Computed values

r2SCAN+U shifted to the HSE06 gap gives BaGaUO5 (No. 15) a 589 nm refractive index along an indicatrix axis inclined at 27° to a of 1.91, a b-axis refractive index at 589 nm of 1.95 and a refractive index (589 nm, 51° from c) of 1.95.
r2SCAN+U shifted to the HSE06 gap predicts that NH4VP2O7 (No. 14) has a 589 nm refractive index along an indicatrix axis inclined at 13° to a of 1.63, a b-axis refractive index at 589 nm of 1.68 and a refractive index (589 nm, 30° from c) of 1.69.
r2SCAN+rVV10 shifted to the HSE06 gap predicts that C14H11IN2S (No. 2) has a 589 nm refractive index along an indicatrix axis inclined at 19° to a of 1.65, a refractive index at 589 nm in a direction 39° from the b axis of 2.04 and a refractive index (589 nm, 31° from c) of 2.32.
r2SCAN+U shifted to the HSE06 gap gives NaInWF6 (P-31c) a refractive index at 589 nm (E ⊥ c) of 1.67 and a refractive index along the c axis at 589 nm of 1.68.
r2SCAN shifted to the HSE06 gap gives BaRuO4Br (No. 12) a b-axis refractive index at 589 nm of 1.69, a 589 nm refractive index along an indicatrix axis inclined at 5° to a of 1.75 and a n(589 nm) nearly ⊥ ab of 2.06.
r2SCAN shifted to the HSE06 gap gives Ga2Ge2O7 (No. 14) a 589 nm refractive index along an indicatrix axis inclined at 40° to a of 1.78, a b-axis refractive index at 589 nm of 1.79 and a refractive index (589 nm, 27° from c) of 1.80.
r2SCAN+rVV10 shifted to the HSE06 gap gives CsCeZnS3 (No. 63) an index of refraction along a at a wavelength of 589 nm of 2.09, a b-axis refractive index at 589 nm of 1.98 and a refractive index along the c axis at 589 nm of 2.08.
r2SCAN+U shifted to the HSE06 gap gives MgFeScO4 (No. 74) an index of refraction along a at a wavelength of 589 nm of 1.99, a b-axis refractive index at 589 nm of 2.03 and a refractive index along the c axis at 589 nm of 2.03.
r2SCAN+rVV10 shifted to the HSE06 gap gives Cs2NbAtBr5 (No. 42) an index of refraction along a at a wavelength of 589 nm of 2.27, a b-axis refractive index at 589 nm of 2.05 and a refractive index along the c axis at 589 nm of 2.27.
r2SCAN+rVV10 shifted to the HSE06 gap predicts that K3LaTb2Se6 (No. 12) has a refractive index at 589 nm normal to the ab plane of 2.30, a b-axis refractive index at 589 nm of 2.47 and an index of refraction along a at a wavelength of 589 nm of 2.47.
r2SCAN+rVV10 shifted to the HSE06 gap gives Cu2MnSnTe2Se2 (No. 5) a b-axis refractive index at 589 nm of 3.05, a refractive index (589 nm, 25° from c) of 3.13 and a 589 nm refractive index along an indicatrix axis inclined at 51° to a of 3.50.
r2SCAN+rVV10 shifted to the HSE06 gap gives C12H16N2O4S (No. 5) a refractive index along the c axis at 589 nm of 1.58, a b-axis refractive index at 589 nm of 1.76 and a n(589 nm) for E ⊥ bc of 1.82.
r2SCAN+rVV10 shifted to the HSE06 gap predicts that C10H10Cd2N4O10 (No. 14) has a b-axis refractive index at 589 nm of 1.61, a 589 nm refractive index along an indicatrix axis inclined at 16° to a of 1.78 and a refractive index (589 nm, 22° from c) of 1.88.
r2SCAN shifted to the HSE06 gap predicts that lithium peroxide (Li2O2) (No. 71) has an index of refraction along a at a wavelength of 589 nm of 1.52, a b-axis refractive index at 589 nm of 1.80 and a refractive index along the c axis at 589 nm of 1.50.
r2SCAN+U shifted to the HSE06 gap gives RhMoO4 (No. 109) a refractive index at 589 nm (E ⊥ c) of 3.82 and a refractive index along the c axis at 589 nm of 4.40.
r2SCAN shifted to the HSE06 gap predicts that BaGa2O(BO3)2 (R32) has a refractive index at 589 nm (E ⊥ c) of 1.60 and a refractive index along the c axis at 589 nm of 1.58.
r2SCAN+rVV10 shifted to the HSE06 gap gives C30H34O8 (No. 5) a 589 nm refractive index along an indicatrix axis inclined at 14° to a of 1.60, a b-axis refractive index at 589 nm of 1.72 and a refractive index (589 nm, 37° from c) of 1.77.
r2SCAN shifted to the HSE06 gap predicts that RbReF6 (R-3m) has a refractive index at 589 nm (E ⊥ c) of 1.45 and a refractive index along the c axis at 589 nm of 1.50.
r2SCAN shifted to the HSE06 gap gives PaGeO4F (No. 12) a 589 nm refractive index along an indicatrix axis inclined at 7° to a of 1.85, a n(589 nm) nearly ⊥ ab of 1.88 and a b-axis refractive index at 589 nm of 1.88.
r2SCAN+rVV10 shifted to the HSE06 gap gives PuH2Cl (No. 166) a refractive index at 589 nm (E ⊥ c) of 2.23 and a refractive index along the c axis at 589 nm of 2.05.
r2SCAN+U shifted to the HSE06 gap gives PbFe(SeO4)2 (C2/m) a n(589 nm) for E ⊥ bc of 1.91, a b-axis refractive index at 589 nm of 1.94 and a refractive index along the c axis at 589 nm of 1.97.
r2SCAN+rVV10 shifted to the HSE06 gap predicts that K3Pb2NbS6 (C2/m) has an index of refraction along a at a wavelength of 589 nm of 1.57, a b-axis refractive index at 589 nm of 1.59 and a refractive index at 589 nm normal to the ab plane of 2.70.
r2SCAN+rVV10 shifted to the HSE06 gap gives Cs2NbCl4F2 (No. 139) a refractive index at 589 nm (E ⊥ c) of 1.74 and a refractive index along the c axis at 589 nm of 1.66.
r2SCAN+U+rVV10 shifted to the HSE06 gap predicts that cobalt dioxide (CoO2) (No. 12) has a n(589 nm) nearly ⊥ ab of 2.57, a 589 nm refractive index along an indicatrix axis inclined at 4° to a of 3.44 and a b-axis refractive index at 589 nm of 3.45.